compound  system  functional  electron work function [eV]  lab value
rock-salt lanthanum monosulfide (001)  17.4 Å thin film  PBEsol  2.22  LaS (phase not stated): work function 4.15 eV (1700 K, thermionic emission)